| crystal | symmetry | case | theory | remark | magnetic moment [μB per atom] |
|---|---|---|---|---|---|
| monoclinic Bi2FeF8 | C2/m | +1.5% equibiaxial strain in (001) | PBEsol | - | 0.4 |
| CsCl-type AuTi | - | at a pressure of 5 GPa | r2SCAN | - | 0.5 |
| trigonal VInCsCl6 | P312 | UUDD spin arrangement | HSE06 | - | 0.0 |
| trigonal PdFe2Mn3 | P3m1 | - | AM05 | not the ground state | 2.7 |